Computed values

Q: What does PBE+D3(BJ) give for trigonal MgZn2O3 (space group P-3m1) (+4.5% equibiaxial strain in (0001))?
A: The strain energy E_s is 36.59 meV atom⁻¹ and the mean biaxial stress (tension positive) is 12.68 GPa.

Q: What does GFN1-xTB (tight binding) give for WMoS4 (space group P-3m1) (+0.5% biaxial strain in the (0001) plane) (remark: doubtful: it relaxed to a cell whose proportions differ from the given one's by over 8%)?
A: The strain energy E_s is 0.577 meV atom⁻¹ and the mean biaxial stress (tension positive) is 1.050 GPa.

Task: estimate the r²SCAN result for a free-standing 2D crystal of Ga6TeSe2S3 (+1.6% uniaxial strain along the shortest lattice vector).
Answer: strain energy E_s 1.651 meV atom⁻¹ and uniaxial stress (tension positive) 1.150 N/m

Q: What does PET-OMat-S (machine-learned potential) give for PtNi2 (space group I4/mmm) (+0.8% uniaxial strain along [110])?
A: The strain energy E_s is 0.484 meV atom⁻¹ and the stress along the uniaxial loading direction (positive for tension) is 1.511 GPa.